{"compound": "SiH3 adsorbed on α-cristobalite SiO2(101) with 2.4 OSiMe3 and 2.4 OH per nm²", "system": "coverage 0.61 per nm², intact", "method": "r²SCAN+rVV10", "remark": "distant slab atoms move, so it may depend on the cell's size; one of several forms of this termination; at best metastable, as a reacted form is lower in r2SCAN+rVV10", "deformation energy of the surface [eV]": 0.08, "distortion energy of the adsorbate, E_dist,ads [eV]": 0.00, "E_int between the deformed adsorbate and surface [eV]": -0.26, "dispersion component of the adsorption energy from the nonlocal correlation functional [eV]": -0.23, "zero-point energy change upon adsorption (ΔZPE) [eV]": 0.06, "largest harmonic wavenumber of the adsorbed species [1/cm]": 2258}